Q: What does LAK give for neutral Sn on the Te site (Sn_Te) (site 6 of 7) in triclinic Sn4Ge4SeTe7 [P1, triclinic] (32-atom simulation cell, with respect to the elemental phases) (remark: doubtful: it includes the strain energy of another functional's geometry)?
A: The defect formation energy is 1.3 eV.

Task: estimate the DFT (PBEsol) result for neutral Zr on the Al site (Zr_Al) (14-fold site) in monoclinic intermetallic ZrFe4Al8 [C2/m, monoclinic] (26-atom simulation cell, with respect to the elemental phases) (remark: doubtful: it relaxed to a cell whose proportions differ from the given one's by over 8%).
Answer: defect formation energy 0.5 eV

Task: estimate the DFT (PBEsol) result for neutral Hf on the Zr site (Hf_Zr) (site 2 of 2) in trigonal hafnium zirconium tantalum nitride Hf3Zr2TaN6 [P3m1, trigonal] (48-atom simulation cell, with respect to the elemental phases).
Answer: defect formation energy 0.1 eV

Task: estimate the DFT (PBEsol) result for a neutral Se monovacancy (V_Se) (site 2 of 2) in monoclinic Ba2SiSSe3 [P2_1/m, monoclinic] (28-atom simulation cell, with respect to the elemental phases).
Answer: defect formation energy 2.3 eV

Q: What does MACE-MPA-0 (machine-learned potential) give for a neutral O interstitial (O_i) in tetragonal intermetallic Y5Ag2In [I4/mcm, tetragonal] (32-atom simulation cell, with respect to the elemental phases)?
A: The defect formation energy is -6.6 eV.

Q: What does SCAN+rVV10 give for a neutral Se monovacancy (V_Se) (next to 3 Bi) in a sheet of BiAsSe3 (45-atom simulation cell, with respect to the elemental phases) (remark: doubtful: it includes the strain energy of another functional's geometry)?
A: The defect formation energy is 1.1 eV.

Q: What does DFT-LDA give for a neutral W monovacancy (V_W) (next to 3 S and 3 Te) in trigonal W2SSeTe2 [P3m1, trigonal] (24-atom simulation cell, with respect to the elemental phases) (remark: doubtful: it includes the strain energy of another functional's geometry)?
A: The defect formation energy is 3.4 eV.

Q: What does DFT-LDA give for a neutral Zn monovacancy (V_Zn) (site 1 of 4) in trigonal intermetallic Mg3ScZn8 [P3m1, trigonal] (36-atom simulation cell, with respect to the elemental phases) (remark: doubtful: it includes the strain energy of another functional's geometry)?
A: The defect formation energy is 0.9 eV.

Q: What does r2SCAN+rVV10 give for the neutral Sr self-interstitial (Sr_i) in trigonal strontium iron chromium oxide SrFeCr2O8 [P-3m1, trigonal] (36-atom simulation cell, with respect to the elemental phases) (remark: doubtful: it includes the strain energy of another functional's geometry)?
A: The defect formation energy is -5.4 eV.

Q: What does DFT (PBEsol) give for neutral Ti on the Hg site (Ti_Hg) in tetragonal intermetallic TiHg2Cd [P4/mmm, tetragonal] (32-atom simulation cell, with respect to the elemental phases)?
A: The defect formation energy is 0.2 eV.

Q: What does DFT (PBEsol) give for a neutral Zn monovacancy (V_Zn) (site 3 of 3) in orthorhombic strontium zinc silicide Sr4Zn3Si [Pmm2, orthorhombic] (32-atom simulation cell, with respect to the elemental phases)?
A: The defect formation energy is 0.7 eV.

Task: estimate the r2SCAN meta-GGA result for a neutral In monovacancy (V_In) (site 6 of 6) in monoclinic ZnIn6GeN8 [Pm, monoclinic] (32-atom simulation cell, with respect to the elemental phases).
Answer: defect formation energy 6.0 eV

Task: estimate the DFT (PBEsol) result for a neutral Ni-on-Ga antisite (next to 3 Ni and 3 Pd) in La2Pd3NiGa2 [P3m1] (32-atom cell, from the pure elements).
Answer: defect formation energy 1.1 eV

Task: estimate the DFT (PBEsol) result for neutral In on the P site (In_P) (site 4 of 4) in trigonal InAl5P4Sb2 [P3m1, trigonal] (48-atom simulation cell, with respect to the elemental phases).
Answer: defect formation energy 2.9 eV

Q: What does DFT (PBEsol) give for neutral In on the Sc site (In_Sc) in tetragonal scandium indium nitride ScInN2 [P-4m2, tetragonal] (32-atom simulation cell, with respect to the elemental phases)?
A: The defect formation energy is 3.5 eV.

Q: What does r2SCAN meta-GGA give for a neutral Zr vacancy (8-fold site) in Zr3SiO8 [I-42m] (24-atom cell, from the pure elements)?
A: The defect formation energy is 18.2 eV.